{"compound": "Pb₂HfRuO₆", "space_group": "C2/m", "method": "TPSS", "remark": "doubtful: it includes the strain energy of another functional's geometry", "formation energy [eV per atom]": -1.8}
{"compound": "SrInBi", "space_group": "P63/mmc", "method": "GGA-PBE", "formation energy [eV per atom]": -0.5}